DFT results

gas-phase reaction GeMe3(NHEt) → GeHMe3 + HN=CHMe / r²SCAN-D4//PBE0-D3(BJ) (remark: not checked against measurements) / reaction enthalpy at 298 K 98.0 kJ/mol
amorphous Al2O3 with 7.2 OH per 100 Å² of surface, reaction O-[C4H12NSi]* + MoO2Cl2 → O-MoOCl2(O[C4H12NSi])* at a full inhibitor layer of bis(dimethylamino)dimethylsilane (bound by SiMe2(NMe2)2 + H* → SiC4H12N* + C2H7N; 1.8 per nm²), A = 1.11 nm² per cell / rev-vdW-DF2//r²SCAN+rVV10 (remark: not checked against measurements; one patch of a glass that a learned potential made; the slab has a lower form) / transition-state energy (relative to the separated reactants) 0.71 eV / activation barrier (from the adsorbed state) 1.92 eV / reaction energy (from the separated reactants to the adsorbed products) -0.83 eV
gas-phase silylation Ru(EtCp)2 + SiH4 → Ru(EtCp)(SiH3) + EtCpH, EtCpH: 1-ethylcyclopentadiene / PBE0-D3(BJ)//ωB97X-D3(BJ) (remark: not checked against measurements) / reaction enthalpy at 298 K 289.1 kJ/mol
(101) surface of α-cristobalite SiO2 with a single-silanol density of 4.9 nm⁻², Hf atom (in C13H17HfO; bonded to O and 10 C, and to O of the surface) of the adsorbed product of the step O-H* + Hf(MeCp)2Me(OMe) → O-Hf(MeCp)2(OMe)* + CH4, coverage = 0.61/nm2 / r²SCAN on r²SCAN+rVV10 geometries (remark: the product may have lower forms) / Bader charge of Hf (ground state) 2.33 e / Bader charge of Hf (with the core hole, counting its charge) 2.28 e / adsorbate's gain of Bader electrons with the core hole (which overstates the charge transfer) 0.19